compound  system  theory  remark  result
(101)-oriented alpha-cristobalite SiO$_{2}$ with 4.9 Q3 Si-OH surface sites per nm²  band of the O-H stretch of hydrogen-bonded OH bonded to Si (one mode per cell) at the reacting site before the step Y-O-H* + HfCl4 → Y-O-HfCl3* + HCl (earlier: YCp3 binds at O-H and loses Cp as CpH, then H2O replaces the grafted group's Cp with OH, releasing CpH (twice)), A$_{cell}$ = 1.6 nm²  r2SCAN+rVV10  one OH had gained or lost an atom beforehand, which the equation doesn't show  d$_{avg}$ of the bonds involved in the stretching mode 0.968 Å; d$_{HB}$(H···O) 2.10 Å
m-HfO$_{2}$  ($\mathrm{Nb_{Hf}}$ + $\mathrm{Sn_{Hf}}$) complex, lowest-energy structure taken separately for each charge  HSE06  not checked against measurements  Ω$_{rel}$ at q = 0 -1.3 Å³
the gas-phase dissociative ionization e⁻ + SnMe3Et → SnMe3⁺ + C2H5 + 2 e⁻  -  CCSD(T)//ωB97X-D3(BJ)  not checked against measurements  minimum energy thermochemically required for the reaction at 0 K 9.21 eV
amorphous 2:1:2 indium-gallium-zinc oxide  O atom (neighbours Zn at 2.04 Å (which has 5 O), Zn at 2.04 Å (5 O), In at 2.11 Å (5 O), In at 2.13 Å (6 O)), defect-free, melt-quenched sample 5  r2SCAN ΔSCF  not checked against measurements; a learned potential made the glass  O 1s core-level shift (CLS) from the mean O binding energy in the pristine film -0.10 eV
Si(100)-(2×1), with one NH2 and one H on each dimer, and every NH2 on the same side of the row  band of the Si-N stretch of NH bonded to Hf and Si (one mode per cell) at the reacting site after the step N-H* + Hf(NEtMe)4 → N-Hf(NEtMe)3* + HNEtMe, 1.2 nm² cell  rev-vdW-DF2  the product may have lower forms  d$_{avg}$ of the bonds involved in the stretching mode 1.735 Å
reaction SiH3N(CH3)2* → N(CH3)2* + SiH3* on Ni-terminated δ-Ni2Si(100) (axes b < a < c) precovered with 5.7 Cl per nm²  lateral cell area: 1.05 nm²  RPBE//rev-vdW-DF2  the layer rearranges into a higher form than its reference, and a lower one may exist; it may split as it lands  reaction barrier measured from the adsorbed reactant 1.43 eV
oxidation of the Ge–Si bond in the SiGe cluster model Ge(SiH$_{3}$)(OH)$_{2}$-SiH$_{3}$ by H$_{2}$O$_{2}$ in aqueous solution  no further explicit waters, etchant at 1 mol/L, an alternative to the lowest path found, multistep oxidation  LC-ωPBE-D3(BJ)/SMD//B3LYP-D4  this method missed its lab check; ωB97M-V's barriers for Ge and SiGe are far above those from measured etch rates  effective activation Gibbs energy at 25 °C (maximum rise above the lowest preceding minimum, reactants included) 129.6 kJ/mol
Si$_{2}$H$_{6}$* → SiH$_{3}$SiH$_{2}$* + H* on the Si-terminated CoSi$_{2}$(111) surface with 3.4 acac/nm² preadsorbed  1.49 nm² cell, acac: acetylacetonate  optB88-vdW//rev-vdW-DF2  the same calculation in rev-vdW-DF2 missed its lab check on clean surfaces' barriers; the layer has a lower arrangement that the search missed; the surface itself rearranges; the layer rearranges into a higher form than its reference, and a lower one may exist  reaction barrier measured from the adsorbed reactant 1.58 eV; energy of the activated complex relative to the reactant in the gas phase 1.20 eV